* LuScGe2O7 [C2]: MS1 electron effective mass 0.45 m0